Computed values

crystal & case & functional & remark & result \\
\hline
N diffusion along the (11-24)[1-100] symmetric tilt grain boundary in hcp Ru & - & r2SCAN & this method missed its lab check & total activation energy for diffusion along [1$\bar{1}$00] 1.63 eV; total activation energy for diffusion along [22$\bar{4}$$\bar{3}$] 1.33 eV; minimum activation energy over directions, referenced to bulk diffusion 0.32 eV; activation energy of the triple product sδD_gb minus that of bulk diffusion (easiest direction) -1.48 eV \\
Ir diffusion along the Σ5 (310)[001] symmetric tilt grain boundary in fcc Rh & - & r2SCAN & this method missed its lab check; may depend on the cell's width & total activation energy for diffusion along [1$\bar{3}$0] 1.64 eV; minimum activation energy over directions, referenced to bulk diffusion -2.53 eV; activation energy of the triple product sδD_gb minus that of bulk diffusion (easiest direction) -2.57 eV \\
S diffusion along the Σ9 (221)[1-10] symmetric tilt grain boundary in fcc Ir & - & r2SCAN & this method missed its lab check & total activation energy for diffusion along [1$\bar{1}$0] 0.95 eV; total activation energy for diffusion along [11$\bar{4}$] 2.61 eV; minimum activation energy over directions, referenced to bulk diffusion -1.76 eV; activation energy of the triple product sδD_gb minus that of bulk diffusion (easiest direction) -3.32 eV \\
diffusive transport of silicon in the bulk of copper & - & r2SCAN & this method missed its lab check & Arrhenius activation energy for diffusion, including any point-defect formation term 1.81 eV \\
F diffusion along the Σ13 (431)[$\bar{1}$11] STGB in bcc Mo & - & RPBE & the same calculation in r2SCAN missed its lab check & total activation energy for diffusion along [$\bar{1}$11] 0.62 eV; total activation energy for diffusion along [2$\bar{5}$7] 1.65 eV; minimum activation energy over directions, referenced to bulk diffusion -0.09 eV; activation energy of the triple product sδD_gb minus that of bulk diffusion (easiest direction) -2.20 eV \\
Al hopping along the Rh/TiN coincidence interface (Rh(111) ∥ TiN(111), N-terminated) & 16:13 coincidence cell, rotation angle 13.9°, TiN strained by -0.4% and -0.4% & PBEsol & the same calculation in r2SCAN missed its lab check; an idealized interface & total activation energy for diffusion along [$\bar{1}$01] 2.24 eV; total activation energy for diffusion along [1$\bar{2}$1] 2.24 eV; minimum activation energy over directions, referenced to bulk diffusion -1.57 eV; activation energy of the triple product sδD_gb minus that of bulk diffusion (easiest direction) -1.77 eV \\